Calculated properties

When the conversion of adsorbed NH3 and adsorbed bromine into adsorbed NH2 and adsorbed HBr on W(110) is calculated with rev-vdW-DF2 (remark: a lower path, on which other bonds change too, may exist), the N-H distance in the transition state (breaking bond) is 1.83 Å, the H-Br distance in the transition state (forming bond) is 1.58 Å, the magnitude of the transition state's imaginary frequency (rigid slab) is 170 cm-1, the net Bader charge on the adsorbate in the transition state is -0.55 e and the zero-point correction to the forward barrier is -0.20 eV.
We ran rev-vdW-DF2 on the reaction NH3* → NH2* + H* on Rh(111) precovered with 11.9 O per nm² (1.01 nm² cell) and found that its N-H distance in the transition state (breaking bond) is 1.82 Å, its magnitude of the transition state's imaginary frequency (rigid slab) is 442 cm-1, its net Bader charge on the adsorbate in the transition state is -0.08 e and its zero-point correction to the forward barrier is -0.28 eV.